free-standing (110) slab of tetragonal (P42/nmc) Hf0.5Zr0.5O2 with 6 cation layers, indices based on a 3.6 × 3.6 × 5.2 Å unit cell, layered Hf/Zr ordering, 2 adsorbed HCl per face, 26 Å² surface cell by r2SCAN+rVV10 (remark: not checked against measurements; it may have no barrier to the lower form; only metastable) -> surface stress along the cell's 5.06 Å edge (positive if tensile) -2.74 N/m, surface stress perpendicular to the cell's 5.06 Å edge (positive if tensile) -0.38 N/m, magnitude of the shear surface stress along the cell's 5.06 Å edge 0.03 N/m
(101) surface of α-cristobalite SiO2 with a single-silanol density of 4.9 nm⁻², Hf atom (in C2H8GaHfO3; bonded to 3 O, and to 2 O of the surface) of the adsorbed product of the step Hf-O-H* + GaMe3 → Hf-O-GaMe2* + CH4 (earlier: HfCl4 binds at O-H and loses Cl as HCl, then H2O replaces the grafted group's Cl with OH, releasing HCl (three times)), 0.61 nm⁻² coverage by PBEsol ΔSCF on r2SCAN+rVV10 geometries (remark: its lab check passed, but had no case like this; its calibration, in a metal, may not carry over; the product may have lower forms; less sure for a transition metal in a compound) -> core-level Hf 4f7/2 binding energy (from the vacuum level of the adsorbate-free surface, calibrated to one measured line) 22.27 eV
bare Ru(0001), reaction Hf(NMe2)4 → Hf(NMe2)3* + NMe2* (Hf(NMe2)4 = tetrakis(dimethylamido)hafnium) at a full inhibitor layer of butylphosphonic acid (bound by BuPO3H2 → PC4H10O3* + ½ H2; 5.7 per nm²), less one molecule per cell,, 1.57 nm² cell, gas at 10 Pa by transition-state theory on optB88-vdW//r2SCAN+rVV10 (remark: not checked against measurements; a surface atom is drawn up, over an unknown barrier; from a constrained structure, not a true saddle; the final products' energy is unknown; the reference layer relaxed to a lower form; with estimated vibrations) -> log10 of the net rate per site in s⁻¹, ignoring competing reactions (150 °C) -72.3, log10 of the net rate per site in s⁻¹, ignoring competing reactions (250 °C) -59.7, log10 of the net rate per site in s⁻¹, ignoring competing reactions (350 °C) -51.2
baddeleyite-type hafnium oxide, oxygen-site sulfur (SO), net charge 0, oxygen site of coordination number 3, defect symmetry C1 by HSE06 at r2SCAN's lattice -> mean distance from S to 2 Hf neighbours (for the defect's S) 2.365 Å